When SiO2 (phase not stated) is measured, the mean surface energy is 0.307 J/m² (silica). At the LDA level, a (001)-oriented rutile-type silica surface (film 8.1 angstroms in thickness) shows a surface energy γ of 3.30 J/m2.